{"compound": "rhombohedral RuAl2Mo2C5", "space_group": "#160", "method": "r2SCAN meta-GGA", "electronic DOS in a window of about ±0.2 eV centered on the Fermi energy [states/eV per atom]": 0.633}
{"compound": "tetragonal AgZn5", "space_group": "#123", "method": "LAK", "electronic DOS in a window of about ±0.2 eV centered on the Fermi energy [states/eV per atom]": 0.253}
{"compound": "InVF6", "space_group": "Fm-3m", "system": "on the lattice of LuVF6", "method": "v2-sregTM", "remark": "doubtful: the average over energy may be far from the value at the Fermi level itself, and can even change the other way", "electronic DOS in a window of about ±0.2 eV centered on the Fermi energy [states/eV per atom]": 1.014}
{"compound": "tetragonal Fe2CdSi", "space_group": "#123", "method": "r2SCAN+SOC", "electronic DOS in a window of about ±0.2 eV centered on the Fermi energy [states/eV per atom]": 0.738, "maximum local spin moment [μ_B]": 2.050, "magnitude of the largest atomic orbital magnetic moment [μ_B]": 0.055}
{"compound": "BaCaTaNbO6", "space_group": "F-43m", "system": "+3% uniaxial strain along [001], other dimensions held", "method": "HISS+SOC", "electronic DOS in a window of about ±0.2 eV centered on the Fermi energy [states/eV per atom]": 0.239, "strain energy Es [meV/atom]": 11.96, "stress along the uniaxial loading direction (positive for tension) [GPa]": 9.334}
{"compound": "1T-HfTe2", "space_group": "P-3m1", "method": "DFT-LDA", "electronic DOS in a window of about ±0.2 eV centered on the Fermi energy [states/eV per atom]": 0.285, "average band velocity magnitude at EF [10⁵ m/s]": 4.241}
{"compound": "Mn3Al", "space_group": "P63/mmc", "method": "HSE06 hybrid DFT", "remark": "not the ground state", "electronic DOS in a window of about ±0.2 eV centered on the Fermi energy [states/eV per atom]": 0.321, "spin polarization around the Fermi energy [%]": -46.14, "maximum local spin moment [μ_B]": 3.301}
{"compound": "tetragonal Co4PtAl5", "space_group": "#123", "system": "under biaxial strain of +1.6% in the (001) plane, other dimensions fixed", "method": "optB88-vdW", "electronic DOS in a window of about ±0.2 eV centered on the Fermi energy [states/eV per atom]": 0.432}